compound; system; functional; remark; quadrupole coupling C_Q of ¹¹⁵In [MHz]
amorphous phase of InGaZnO4 (270 K/ps quench); In atom (bonded to 5 O at 2.10 to 2.17 Å), defect-free, quenched sample 1; LAK on r2SCAN geometries; "such values missed their lab check, which had only other elements; a learned potential made the glass; the sign means little, as η is near 1"; -141